* Cu8Ge2Si (Immm): r2SCAN wavelength (dip in reflectance) 570 nm, reflectance (dip in reflectance) 44 %
* LaYRh2Ge4 (Immm): r2SCAN wavelength (dip in reflectance) 600 nm, reflectance (dip in reflectance) 44 %
* ZrZn2Ga (P4/mmm): r2SCAN wavelength (dip in reflectance) 620 nm, reflectance (dip in reflectance) 41 %
* MgCu3 (Pm-3m): r2SCAN wavelength (dip in reflectance) 500 nm, reflectance (dip in reflectance) 46 %
* Ti6GaSb2 (P-62m): r2SCAN wavelength (dip in reflectance) 540 nm, reflectance (dip in reflectance) 44 %
* Ca2NiCu3Sn4 (P-4m2): r2SCAN wavelength (dip in reflectance) 530 nm, reflectance (dip in reflectance) 41 %
* V4Mo (R-3m): r2SCAN wavelength (dip in reflectance) 440 nm, reflectance (dip in reflectance) 53 %
* Y3MgPt8 (R3m): r2SCAN wavelength (dip in reflectance) 670 nm, reflectance (dip in reflectance) 50 %
* Sc5CoPd4 (P4/mmm): r2SCAN wavelength (dip in reflectance) 420 nm, reflectance (dip in reflectance) 30 %
* La4RhPtAu2 (P2/m): r2SCAN wavelength (dip in reflectance) 490 nm, reflectance (dip in reflectance) 38 %
* SrCaGe3 (Cmcm): r2SCAN wavelength (dip in reflectance) 480 nm, reflectance (dip in reflectance) 39 %
* Pt3CuBe2 (P4/mmm): r2SCAN wavelength (dip in reflectance) 580 nm, reflectance (dip in reflectance) 54 %
* TiNb3In2C2 (P3m1): r2SCAN wavelength (dip in reflectance) 630 nm, reflectance (dip in reflectance) 47 %
* Hf2IrPd (Cmcm): r2SCAN wavelength (dip in reflectance) 410 nm, reflectance (dip in reflectance) 39 %
* La3TiSb5 (P63/mcm): r2SCAN+rVV10 wavelength (dip in reflectance) 480 nm, reflectance (dip in reflectance) 45 %
* ScZrRhCu (F-43m): r2SCAN wavelength (dip in reflectance) 460 nm, reflectance (dip in reflectance) 29 %
* La2GaSb4 (P-4m2): r2SCAN+rVV10 wavelength (dip in reflectance) 670 nm, reflectance (dip in reflectance) 42 %
* MnNiIr2 (P4/mmm): r2SCAN wavelength (dip in reflectance) 570 nm, reflectance (dip in reflectance) 63 %
* Sr2SnSi (Amm2): r2SCAN wavelength (dip in reflectance) 480 nm, reflectance (dip in reflectance) 41 %
* La3YBi5 (P63/mcm): r2SCAN+rVV10 wavelength (dip in reflectance) 450 nm, reflectance (dip in reflectance) 46 %
* Y2ScRu5B2 (P4/mbm): r2SCAN wavelength (dip in reflectance) 500 nm, reflectance (dip in reflectance) 38 %
* Mg4RhPd (P4/mmm): r2SCAN wavelength (dip in reflectance) 520 nm, reflectance (dip in reflectance) 44 %
* Eu2BN2Cl (R-3m): r2SCAN wavelength (dip in reflectance) 410 nm, reflectance (dip in reflectance) 9 %
* TiRhIrZn (F-43m): r2SCAN wavelength (dip in reflectance) 550 nm, reflectance (dip in reflectance) 44 %